| Crystal | Symmetry | Method | Reflectivity at 450 nm [%] | Reflectivity at 550 nm [%] | Reflectivity at 633 nm [%] | Reflectivity at 650 nm [%] |
|---|---|---|---|---|---|---|
| NpSiH | Cmcm, no. 63 | DFT (r2SCAN) | 41 | 42 | 46 | 46 |
| La$_2$Rh$_2$Ir$_3$B$_4$ | Fmmm, no. 69 | DFT (r2SCAN) | 43 | 49 | 55 | 56 |
| Li$_4$MnBr$_6$F | F$\bar{4}$3m, no. 216 | r²SCAN+U+rVV10 | 9 | 6 | 4 | 4 |
| Pd$_3$HgH | Pm$\bar{3}$m, no. 221 | DFT (r2SCAN) | 51 | 54 | 59 | 59 |
| Cu$_7$Al$_3$ | C2/m, no. 12 | DFT (r2SCAN) | 56 | 54 | 53 | 56 |
| Ba$_2$Ga$_4$AlGe$_3$ | P$\bar{4}$m2, no. 115 | DFT (r2SCAN) | 61 | 58 | 56 | 56 |
| La$_3$Bi$_2$Se | P$\bar{3}$m1, no. 164 | r²SCAN+rVV10 | 36 | 36 | 36 | 36 |
| Ca2Pd3SnGe4 | P-4m2 | DFT (r2SCAN) | 46 | 50 | 57 | 57 |